| Compound | Symmetry | Functional | Result |
|---|---|---|---|
| thiospinel CoRh2S4 | Fd-3m | DFT (r2SCAN) | E(VB) − E(VB−1) in the spin channel of the valence-band maximum 0.13 eV |
| AgBiCuO4 | Imma | DFT (r2SCAN) | μ_0M_s 0.12 T; spin polarization at the Fermi level 66 % |
| FrTlH | R-3m | r2SCAN+rVV10 | average net Bader charge per Fr atom 0.72 e; average net Bader charge per Tl atom -0.18 e; average net Bader charge per H atom -0.54 e |
| C30H28N2O4 | P-1 | r2SCAN+rVV10 | E(VB) − E(VB−1) 0.20 eV |